DFT results

| Formula | Functional | Remark | Activation barrier from the adsorbed reactant [eV] |
|---|---|---|---|
| the reaction CH3O* → HCHO* + H* on Si-terminated hexagonal MoSi2(10-11) | r²SCAN+rVV10//rev-vdW-DF2 | the same calculation in rev-vdW-DF2 missed its lab check; the surface itself rearranges | 1.65 |